Simulation summary

Formula; Symmetry; System; Functional; Remark; Result
gaseous Nb(OH)4; -; name: tetrahydroxoniobium; binary-encounter-Bethe (BEB) theory on Hartree-Fock orbitals with an ωB97M-V threshold; "not checked against measurements; Hartree-Fock's electronic state may differ from DFT's"; "peak total electron-impact ionization cross section 11.3 Å²; electron energy at the peak of the ionization cross section 94 eV"
IrSi; Pnma; interstitial Ir, in an open site, not as a dumbbell, lowest such form found; r2SCAN; "the perfect crystal would probably distort at 0 K; the crystal distorts easily, so it may depend on the cell"; "relaxation volume (96-site supercell) 18.6 Å³; Bader charge of the interstitial Ir atom -1.86 e"
slab model of the orthorhombic Pca21 HfO2 (100) surface (free-standing, 6 cation layers); -; ε_biaxial = +1.5%, bare slab, polar axis ∥ [001]; r2SCAN+rVV10; "not checked against measurements; it may have no barrier to the lower form; only metastable"; "surface stress along the cell's 5.09 Å edge (positive if tensile) 1.39 N/m; surface stress perpendicular to the cell's 5.09 Å edge (positive if tensile) 1.19 N/m; magnitude of the shear surface stress along the cell's 5.09 Å edge 6.03 N/m"
low-density a-InGaZnO4 (ρ = 4.75 g/cm³); -; "Zn atom (bonded to 4 O; 3.86 Å from the defect) at interstitial H (charge -1; as a hydroxyl; nearest metals Zn at 2.5 Å, In at 2.9 Å, Ga at 3.3 Å, Ga at 3.4 Å and Zn at 3.6 Å)"; LAK on r2SCAN geometries; "such values missed their lab check; a learned potential made the glass; it may ionize in a larger cell; metals trap two of the electrons, and in HSE06 such forms are almost never as stable as charge +1"; quadrupole coupling C_Q of ⁶⁷Zn 10.5 MHz
gaseous Cu(O2CH); -; name: (formato)copper; binary-encounter-Bethe (BEB) theory on Hartree-Fock orbitals with an ωB97M-V threshold; "not checked against measurements; its ionization threshold is unsure; Hartree-Fock's electronic state may differ from DFT's"; "total electron-impact ionization cross section at 70 eV 7.49 Å²; total electron-impact ionization cross section at 100 eV 7.89 Å²; total electron-impact ionization cross section at 200 eV 7.27 Å²; total electron-impact ionization cross section at 500 eV 4.96 Å²; total electron-impact ionization cross section at 1000 eV 3.23 Å²"
intermetallic Ti2Sn3; Cmce; r2SCAN-optimized geometry with lattice parameters a < c < b; LAK; -; "ballistic conductance per area (across the (001) plane) 0.260 ×10¹⁵ S/m²; ballistic conductance per area (across the (100) plane) 0.220 ×10¹⁵ S/m²; ballistic conductance per area (across the (010) plane) 0.165 ×10¹⁵ S/m²; ballistic conductance per area (across the (110) plane) 0.216 ×10¹⁵ S/m²; ballistic conductance per area (across the (101) plane) 0.240 ×10¹⁵ S/m²; ballistic conductance per area (across the (011) plane) 0.257 ×10¹⁵ S/m²"
H-covered Si(001)-2×1; -; "reaction SiH3CH3(g) + H* → SiH2CH3* + H2(g) (exchange with a surface group; the two bonds swap partners) at a surface Si atom, 2.36 nm² cell"; RPBE//r2SCAN+rVV10; not checked against measurements; "adsorption energy before reaction (negative if bound) 0.19 eV; reaction energy (from the separated reactants to the separated products) 0.15 eV; reaction energy (from the separated reactants to the adsorbed products, before desorption) 0.21 eV; desorption energy of the gaseous product -0.06 eV"
subsurface interstitial O under the Al-terminated Al3Ta(110) surface; -; the most weakly bound atom of an adsorbed layer of 4.3 O atoms/nm² (3 per cell), with the others left on the surface, most stable site up to 2.15 Å deep; rev-vdW-DF2; -; "largest displacement of a host atom (in the cell, from all its O atoms together) 0.66 Å; strain energy of the host lattice (in the cell, from all its O atoms together) 1.09 eV"
interstitial H near the interface of SiO2 on 4H-SiC(1-100); -; 1.8 Å into the amorphous SiO2 from interface 1, bonded to 1 O at charge +1, bonded to 1 O at charge -1, Fermi level at the VBM of 4H-SiC, against H2 molecules; HSE06; "one site in one model; the H stays a proton, with its electrons on the stack's own atoms; not checked against measurements"; "formation energy (charge 0) 0.62 eV; formation energy (charge -1) 2.24 eV"
Cl on S's site beside Cl on S's site in the same plane in free-standing monolayer 2H-WS2; -; -; r2SCAN+rVV10; -; most stable charge with Fermi level in mid gap 1 e
α-GaN; -; gallium on the nitrogen site (Ga_{N}), charge state -1, total spin 1/2, point group approx. Cs; r2SCAN on HSE06 geometries; -; "net spin on all the Ga atoms 0.65 electrons; net spin on all the N atoms 0.35 electrons"
1T-HfS2; P-3m1; interstitial W, in the growth that favours it most, with chemical potentials relative to the elements of 0 eV for W; r2SCAN+rVV10 with HSE06 band edges; "a lower state may be missing; not converged with the cell's size; the defect may not keep this charge in a larger cell; not checked against measurements"; "formation energy with Fermi level at valence band top (charge +6) -1.42 eV; formation energy with Fermi level at valence band top (charge +5) -1.80 eV"
monoclinic P21/c HfO2 with 3.12% cation-site Ca doping and 1.56% of O sites vacant for charge compensation; -; in-plane lattice fixed to the polar phase's (001) plane at +2% biaxial strain, most stable orientation of this phase, one Hf31CaO63 special quasirandom structure; PBEsol; not checked against measurements; energy relative to the polar Pca21 film -85.2 meV per formula unit
(0001) surface of β-Si3N4 with NH2 and NH coverages of 6.0 and 6.0 nm⁻²; -; "C atom (bonded to 2 H, C and Zn; one of 2 alike) of intact adsorbed ZnEt2, surface coverage 0.67 nm⁻²"; r2SCAN ΔSCF on r2SCAN+rVV10 geometries; not checked against measurements; "core-level C 1s binding-energy shift (relative to C bonded to 2 H, C and Zn in gaseous ZnEt2) -2.22 eV; initial-state part of the C 1s shift (relative to C bonded to 2 H, C and Zn in gaseous ZnEt2) -1.23 eV; final-state (screening) part of the C 1s shift (relative to C bonded to 2 H, C and Zn in gaseous ZnEt2) -0.99 eV"
antifluorite Rh2As; -; -; r2SCAN + spin-orbit coupling; not checked against measurements; "electron-phonon coupling constant λ 0.164; transport electron-phonon coupling constant λ_tr 0.163; logarithmic average phonon energy ω_log 16.8 meV"
Hf-doped ZnO (P63mc, 2.08% of Zn sites substituted, 8.8×10²⁰ cm⁻³); -; neutral dopants on a regular lattice, r2SCAN cell of the dopant-free crystal, SOC off; HSE06 on r2SCAN geometries; not checked against measurements; "band velocity relative to the undoped band's (corrected for the array's band folding, at the Fermi surface) 1.02; spectral weight kept by the unfolded band (at the Fermi surface) 98 %; share of the band on Hf (at the Fermi surface) 1.0 %; share of the band on the replaced atom before doping (at the Fermi surface) 0.9 %"